## GeSi2N4 (Imma), neutral F interstitial, 28-atom cell, from the pure elements
PBEsol results
E_f: 1.95 eV

## cubic Li₃Au (Fm3̄m), neutral lithium vacancy (V_{Li}) (next to 8 Li), 32-site supercell, μ_Au at the Au-rich limit
PBEsol results
E_f: 0.04 eV

## hexagonal ordered Ge₁.₅Si₁.₅N₄ (P6̄), neutral interstitial oxygen atom (Oᵢ), 28-atom cell, chemical potentials of the pure elements
MACE-MPA-0 (machine-learned potential) results
E_f: 1.66 eV

## hexagonal H₄NF (P6₃mc), neutral hydrogen vacancy (V_{H}) (site 2 of 2), 36-atom cell, chemical potentials of the pure elements
PBE results
remark: doubtful: the cell isn't fully relaxed
E_f: 3.27 eV

## monoclinic Fe₉CoPt₂ (P2/m), neutral platinum vacancy (V_{Pt}), 24-atom cell, chemical potentials of the pure elements
r²SCAN results
E_f: 2.31 eV

## rhombohedral Y₃Pd₄ (R3̄), neutral palladium vacancy (V_{Pd}) (site 2 of 3), 28-site supercell, μ_Pd at the Pd-rich limit
r²SCAN results
E_f: 1.63 eV

## rhombohedral BST50 (R3m), neutral oxygen vacancy (V_{O}) (5-fold site), 40-atom cell, chemical potentials of the pure elements
SevenNet-l3i5 (machine-learned potential) results
E_f: 5.13 eV

## trigonal potassium hexafluoroplatinate(IV) (P3̄), neutral native fluorine interstitial (Fᵢ), 27-atom cell, chemical potentials of the pure elements
r²SCAN results
remark: doubtful: it includes the strain energy of another functional's geometry
E_f: 0.86 eV